Simulation summary

r2SCAN predicts that chalcopyrite ZnSnAs2 in I-42d, no. 122 has a hydrostatic piezoelectric coefficient of 0.0 pC/N, a largest piezoelectric shear coefficient of 2.1 pC/N and a largest coupling of a shear thickness vibration of 0.1 %. r2SCAN gives CuZn2AlTe4 in I-4, no. 82 a hydrostatic piezoelectric coefficient of 0.0 pC/N, a largest piezoelectric shear coefficient of 1.99 pC/N and a largest coupling of a shear thickness vibration of 0.1 %.